Simulation summary

According to r2SCAN, the (110) surface plane of HfGeO4 (hafnium germanate) (I4_1/amd, #141) (thickness t = 11.8 Å) has an E_vac − E_VBM of 8.13 eV. At the optPBE-vdW level, the (010) surface plane of In3PSb2 (Cm, #8) (thickness t = 20.1 Å) shows an E_vac − E_VBM of 4.70 eV. At the r2SCAN level, the (11-20) surface plane of Ga3AlP3Sb (R3m, #160) (thickness t = 6.0 Å) shows an E_vac − E_VBM of 5.33 eV. At the HSE06 level, the (001) surface plane of In2VO5 (Cmcm, #63) (thickness t = 15.4 Å) shows an E_vac − E_VBM of 6.82 eV. At the r2SCAN+rVV10 level, an ultrathin sheet of PbSnSSe (Pm, #6) (number of layers: 1) (remark: doubtful) shows an E_vac − E_VBM of 5.17 eV. At the r2SCAN+D3(BJ)-ATM level, the (001) surface of scheelite-type ScVO4 (I41/a) (5.3 Å film) shows an E_vac − E_VBM of 8.18 eV. At the HSE06+D3(BJ) level, a sheet of BiSF (Pnma) (3 layers) shows an E_vac − E_VBM of 6.58 eV. At the HISS level, a (11-20) thin film of YTlGeBr6 (ca. 14 Å thick, in the ordered crystal's own setting, outermost Br sites occupied by Cl) shows an E_vac − E_VBM of 7.14 eV.